RhPd3As8 (R-3), (0001) surface, 10.4 Å film by HSE06 hybrid DFT (remark: doubtful: the cells may differ in a second way, such as a distortion that only some of them made, so their differences needn't come from the stated change) => density of states within about 0.2 eV of the Fermi level 0.349 states/eV per atom
Co<sub>8</sub>Mo (I4/mmm, No. 139) by DFT (PBEsol) => volume 10.7 Å³ per atom
Cs2TeCl4Br2 (I4/mmm), (100) surface, 3.8 Å film by v2-sregTM => ionization potential 6.31 eV
Au<sub>2</sub>SeCl<sub>2</sub> (P-1, No. 2), Bi<sub>Se</sub>, 25% Bi-doped by HSE06+D3(BJ) => computed widest gap near the Fermi level 0.606 eV, computed gap between filled and empty levels 0.000 eV
K2MgGeS4 (I-42m), (100) surface, 11.4 Å film by r2SCAN meta-GGA => electron affinity 2.96 eV
CoAuF<sub>6</sub> (P-1, No. 2), sheet, 3 layers thick by PBEsol+DMFT => largest lasting moment of a d shell in the paramagnet 3.776 μB, largest instantaneous moment of a d shell 3.805 μB
delafossite AgInO2 (R-3m), Sb substituting for Ag, 1 in 7 by rev-vdW-DF2 (remark: doubtful: it includes the strain energy of another functional's geometry) => substitution energy 0.29 eV
Ti4TaN4 (I4/m), (100) surface, 6.6 Å film by WC (remark: doubtful: it includes the strain energy of another functional's geometry) => surface energy 2.65 J/m²
MgTaPt2, (110) film, about 12 Å thick, with In for the outermost Mg by MS-PBEl (remark: doubtful) => density of states within about 0.2 eV of the Fermi level 0.468 states/eV per atom
In<sub>6</sub>P<sub>2</sub>As<sub>3</sub>Sb (P-4m2, No. 115), Sb<sub>As</sub><sup>×</sup> (site 2 of 2), 24-atom host supercell, chemical potentials taken from the elemental phases by HSE06 hybrid DFT (remark: doubtful: it includes the strain energy of another functional's geometry) => defect formation energy 0.50 eV
Ti<sub>5</sub>ZrC<sub>6</sub> (C2/m, No. 12), B<sub>C</sub> (site 1 of 2), sublattice concentration 1/18 by r2SCAN meta-GGA => substitution energy 1.28 eV
Al<sub>5</sub>Ni<sub>2</sub>Pt<sub>2</sub>Ru (P4mm, No. 99), Pt<sub>Ni</sub><sup>×</sup> (14-fold site), 40-atom host supercell, chemical potentials taken from the elemental phases by PET-OMat-S (machine-learned potential) => defect formation energy -0.69 eV